First-principles data

compound; space group; case; functional; remark; result
wurtzite BN; -; +2% biaxial strain in the (10-10) plane, other dimensions held; DFT (PBEsol); -; lowest zone-center optical phonon frequency (negative if imaginary) 463.1 cm⁻¹
hcp Au; P6_3/mmc, hexagonal; +1% biaxial strain in the (11-20) plane, other dimensions held; SevenNet-l3i5 (machine-learned potential); without LO-TO splitting; top zone-centre optical mode 98 cm⁻¹